{"compound": "Cu1 Ga4 Ni2 Y1", "space_group": "R-3m, rhombohedral", "system": "(11-20) slab, slab thickness = 8.1 Å", "method": "HSEsol", "remark": "doubtful: it includes the strain energy of another functional's geometry", "surface energy [J/m2]": 1.43}
{"compound": "Fe3 Ge1", "space_group": "Pm-3m, cubic", "system": "Ru_Ge, 1 in every 8 substituted", "method": "BEEF-vdW", "density of states within about 0.4 eV of the Fermi level [states/eV per atom]": 0.851, "spin polarisation near the Fermi level [%]": -26.84, "largest spin moment on one atom [μB]": 2.306}
{"compound": "Al1 N1 Zr3", "space_group": "Cmcm, orthorhombic", "system": "Sc_Zr (15-fold site), 1 in every 18 substituted", "method": "r2SCAN", "lattice constant a [Å]": 3.369, "lattice constant b [Å]": 11.54, "lattice constant c [Å]": 8.990, "mean distance from the doped site to its 2 nearest neighbours [Å]": 2.248, "change in volume per atom [%]": -0.044}
{"compound": "Nb3Al2C", "space_group": "P4132", "method": "r2SCAN", "lattice constant a [Å]": 7.095}
{"compound": "CaMg3Zn8", "space_group": "Cm", "system": "neutral Zn vacancy (site 3 of 4), 36-atom cell", "method": "PBEsol", "density of states within about 0.4 eV of the Fermi level [states/eV per atom]": 0.313}
{"compound": "Bi1 Mg5 Y6", "space_group": "Immm, orthorhombic", "system": "neutral V_Y (next to 1 Bi, 7 Mg and 6 Y), vs. pure elements, 24 atoms/cell", "method": "optB88-vdW", "remark": "doubtful: it includes the strain energy of another functional's geometry", "formation energy [eV]": 1.08}
{"compound": "bilayer nickelate La326", "system": "S_O (4-fold site), 1 in every 18 substituted", "method": "r2SCAN", "density of states within about 0.4 eV of the Fermi level [states/eV per atom]": 0.152, "spin polarisation near the Fermi level [%]": -41.51, "net spin moment of the cell [μB]": 6.364, "largest spin moment on one atom [μB]": 1.252}
{"compound": "Al2 Ca3 P4", "space_group": "C2/c, monoclinic", "system": "Ga_Al, 1 in every 8 substituted", "method": "r2SCAN", "lattice constant a [Å]": 12.63, "lattice constant b [Å]": 9.825, "lattice constant c [Å]": 6.458, "mean distance from the doped site to its 4 nearest neighbours [Å]": 2.395, "change in volume per atom [%]": 0.031}